Task: estimate the HSE06 result for CrIrGa [P3m1].
Answer: net magnetization 1.12 μB per atom

Task: estimate the AK13 result for SrCaFeN2 [C2/m] (-1.5% uniaxial strain along [100]).
Answer: calculated bandgap 0.85 eV

Q: What does PBEsol give for Zr6GeSb2 [P-62m] (P-62m order with 42% unlike pairs) (remark: doubtful: a label or description may not fit the structure that was computed)?
A: The energy difference ΔE with respect to the P-62m arrangement having 50% dissimilar-atom pairs is 75.02 meV per atom.

Q: What does GAM give for Ni2Ru3GeSi4 [No. 38] (on the lattice of Co3Ni2GeSi4)?
A: The DOS near EF (about ±0.2 eV) is 0.213 states/eV per atom.